Calculated properties

Ru(0001), with a quarter layer of O in hcp hollows (2×2), band of the antisymmetric Ti-N stretch of N bonded to two C and Ti (mixed with the rock of CH3 bonded to N; one mode per cell) at the reacting site after the step Ti(NMe2)4 → Ti(NMe2)3* + NMe2*, 1.0 nm² cell by DFT-PBEsol (remark: the product may have lower forms) → bond length averaged over the stretching bonds 1.949 Å
O-modified Cu(111) (4.6 O nm⁻² added to the bare surface), recoil ejection of CuO from the surface, kick along the outward normal to the group CuO as a whole with ligands that it shared with its neighbours, which has 9 Cu-Cu and 2 O-Cu bonds to the surface and whose Cu lies 1.10 Å below the highest atom, 0.66 nm² cell at 0 K by DFT (r2SCAN) → mean length of its Cu-Cu bonds to the surface before the kick 2.53 Å, mean O-Cu bond length between it and the substrate before the kick 1.86 Å, pre-kick Cu-O bond length in the group 1.86 Å, sum of Bader charges over the group's atoms prior to recoil -0.67 e, Bader charge on the kicked Cu atom before the kick 0.27 e, average Bader charge on the bonded Cu neighbours prior to recoil 0.14 e
amorphous In-Zn oxide (In:Zn = 1:2), Zn atom (bonded to 4 O at 1.94 to 2.01 Å), defect-free, quenched sample 6 by HSE06 on r2SCAN geometries (remark: such values missed their lab check; a learned potential made the glass; the sign means little, as η is near 1) → ⁶⁷Zn quadrupole coupling constant (C_Q) -11.4 MHz
WO₃ in the amorphous state, one N2 molecule, bottleneck of one cell, d(center–nearest atom) = 3.27 Å in the unperturbed host, guest–host d_min = 3.15 Å for N···O by rev-vdW-DF2 on r2SCAN+rVV10 geometries (remark: not checked against measurements; a learned potential made the glass; its cells are open ones, with large voids; the gas only turns or shifts at the saddle; a lower path may be missing; the top is approximate, as no saddle converged) → permeation energy barrier ΔE_perm (top of the easiest pathway through the glass, with the free gas as zero) -0.14 eV, diffusion barrier (highest point on the lowest-barrier path through the glass, relative to the lowest-energy site) 0.12 eV
O_i near the SiO₂/4H-SiC interface, polar (0001) and (000-1) faces, 2.2 Å into the 4H-SiC from interface 2, the C face, (000-1), of 4H-SiC against SiO2, bonded to 3 Si at charge +2, bonded to 1 C + 2 Si at charge -2 by DFT (r2SCAN) (remark: one site in one model; involves a charge that breaks a bond of the interface's own; the same calculation in HSE06 missed its lab check) → effective Hubbard correlation energy U of the defect at charge -1 0.24 eV
a-In–Ga–Zn–O with cation ratio In:Ga:Zn = 2:3:1, Zn atom (bonded to 4 O at 1.96 to 2.12 Å), pristine, quenched model 7 by HSE06 on r2SCAN geometries (remark: such values missed their lab check; a learned potential made the glass; the sign means little, as η is near 1) → ⁶⁷Zn quadrupole coupling constant (C_Q) -25.9 MHz
In₂O₃ in the amorphous state, reaction In-O + HBr → In-Br + H-O of one molecule with one In-O bond, lowest of all such bonds tested by r2SCAN+rVV10 (remark: this method missed its lab check on reaction energies; a learned potential made the glass; the search is unsure in glasses with a metal; the attacked bond doesn't fully break) → ΔE_rxn (vs. free molecule + empty glass, negative = favourable) -0.39 eV
α-cristobalite SiO₂(101) with a surface fluorine density of 4.9 nm⁻², etch step (*O)SiF3 + ClF3(g) → *OClF2 + SiF4(g) (ClF3 breaking the last Si-O back bond; once the site has reacted with 2 HF), in-plane cell area of 1.63 nm² by RPBE//r2SCAN+rVV10 (remark: r2SCAN+rVV10 missed its lab check on barriers; a higher saddle may lie on the way; a lower path may exist; other bonds change too; the saddle may be that of another motion) → energy barrier from the adsorbed reactants to the transition state 1.78 eV, barrier height relative to the separated reactants 1.94 eV, backward barrier from the surface-bound products 1.79 eV, overall barrier height (greatest energy of any state above any preceding one, desorption steps included) 1.94 eV